| Compound | Symmetry | Case | Theory | Remark | Result |
|---|---|---|---|---|---|
| aluminum antimonide (AlSb) | F-43m | Mg(i) | r2SCAN+rVV10 with HSE06 band edges | a lower state may be missing; the guest may have taken a host atom's site; spin-orbit coupling matters here, and is left out | ε(0/2+) − Ev 0.97 eV; Ec − ε(0/2+) 0.78 eV |
| diamond cubic silicon | Fd-3m | Mg(Si), total magnetic moment 2 μB for q = 0 and 1 μB for q = -1 | r2SCAN | the spin is unsure; this method missed its lab check | ε(-/0) − Ev 0.33 eV; Ec − ε(-/0) 0.45 eV |